Simulation summary

An O atom (neighbours Ga at 1.92 Å (which has 5 O), In at 2.08 Å (5 O), In at 2.10 Å (5 O)) in a-In-Ga-O (cation ratio In:Ga = 1:1) (defect-free, quenched sample 6, 1 eV broadening, energy scale calibrated to ZnO's measured peak) was studied in r2SCAN with half a core hole (remark: such values missed their lab check; a learned potential made the glass), where its O K-edge absorption onset at a cross section of 0.25 Mb equals 531.35 eV, its E_centroid (O K-edge XAS, 528–548 eV) equals 538.83 eV, its X-ray absorption peak energy E_p (O K edge, 1st of 2 peaks) equals 533.5 eV and its hν at the 2nd of 2 O K-edge absorption maxima equals 540.1 eV.

Within ωB97M-V//ωB97X-D3(BJ), gaseous Y(NHMe)3 (name: tris(methylamido)yttrium) is found to have an Y 5s character of the excess-electron orbital in the relaxed anion of 41 %, an Y 4d character of the excess-electron orbital in the relaxed anion of 16 %, a fraction of the relaxed anion's excess-electron orbital outside the occupied free-atom shells of 38 % and an rms radius of the added electron's orbital at the anion equilibrium geometry of 3.0 Å.